HSE06 gives USr2Tl3S6 (space group C2/m) a calculated least direct gap of 2.46 eV.

r2SCAN gives Sn2IrBa (space group Cmcm) a mean Bader basin volume (Ba) of 27.8 Å³, a mean Bader basin volume (Ir) of 26.5 Å³ and a mean Bader basin volume (Sn) of 26.5 Å³.

r2SCAN gives ordered CaIn0.5Ga3.5 (space group P-4m2) a permittivity at 633 nm (ε1) of 2.1 and a permittivity at 633 nm (ε2) of 32.

r²SCAN shifted to the HSE06 gap gives kyawthuite (BiSbO4) (space group C2/c) a refractive index at 589 nm (along b) of 2.16, a refractive index at 589 nm (at 43° from c) of 2.17 and a refractive index at 589 nm (at 28° from a) of 2.24.

r²SCAN+rVV10 predicts that Ag2RbCs3As2 (space group Pm) has an energy above hull of 4 meV/atom, a cohesive energy of 2.44 eV/atom and a density of 5.07 g/cm³.

r2SCAN predicts that BiAuZr6 (space group I4/mmm) has a plasma frequency of 2.23 eV, a rms Fermi velocity of 1.95 ×10⁵ m/s, a resistivity times mean free path of 21.9 ×10⁻¹⁶ Ω m², a lowest plasma frequency of 2.17 eV, a highest plasma frequency of 2.34 eV and a resistivity times mean free path along best axis of 21.2 ×10⁻¹⁶ Ω m².

r²SCAN+U gives dorallcharite (TlFe3S2O14H6) a field gradient Vzz (Tl) of -8.80 ×10²¹ V/m², a field gradient's asymmetry (Tl) of 0.01, a field gradient Vzz (Fe) of 6.35 ×10²¹ V/m², a field gradient's asymmetry (Fe) of 0.32, a field gradient Vzz (H) of 3.89 ×10²¹ V/m² and a field gradient's asymmetry (H) of 0.06.

r2SCAN gives W4V2Nb3 (space group P-3m1) a mean Bader charge (Nb) of 0.49 e, a mean Bader charge (V) of 0.75 e and a mean Bader charge (W) of -0.74 e.

r²SCAN+rVV10 gives Tb(HSeO3)(SeO3)·2H2O (space group P212121) a nearest neighbours (H–O) of 0.97 Å, a nearest neighbours (Se–O) of 1.68 Å and a nearest neighbours (Tb–O) of 2.28 Å.

r2SCAN predicts that neptunium-237 Mössbauer spectra of CuNpAs2 (space group P4/nmm) has an isomer shift against NpAl2 (Np) of 19 mm/s.

r²SCAN+U shifted to the HSE06 gap predicts that Ti3CoBa8Si8O32 (space group P4) has an onset of direct absorption at 1 per μm of 3.35 eV, a calculated onset above band gap of 0.16 eV, an onset of direct absorption at 10 per μm of 4.07 eV, a direct absorption at 589 nm of 0.00 per μm and an efficiency of an ideal solar cell 0.5 μm thick by direct absorption of 2.0 %.

r2SCAN predicts that Ba2EuTaO6 (space group R-3) has a quadrupole coupling size (Ta) of 35.7 MHz, a highest NQR line (Ta) of 7.64 MHz, a field gradient Vzz (O) of 0.73 ×10²¹ V/m², a field gradient's asymmetry (O) of 0.53, a quadrupole coupling size (O) of 0.452 MHz and a highest NQR line (O) of 0.129 MHz.